Computed values

Crystal, Symmetry, Functional, Result, experimental value
Mn1 O5 Se2, Fdd2, r²SCAN+U, ρ 3.82 g/cm³; formation energy ΔEcp relative to the most competing phases 98 meV/atom, "Mn1 O5 Se2 (ZnSe2O5 type, Pbcn): density 4.2 g/cm³ (single crystal)"
F7 Ta1 Xe1, P1, r²SCAN+D4, ρ 4.54 g/cm³, -
B1 H5 Mg1, P6₁, DFT (r2SCAN), ρ 0.76 g/cm³; formation energy ΔEcp relative to the most competing phases 28 meV/atom; cohesive energy 3.02 eV/atom, -
LiMgAs, F-43m, DFT (PBE), ρ 2.95 g/cm³; formation energy ΔEcp relative to the most competing phases -80 meV/atom; cohesive energy 2.78 eV/atom, -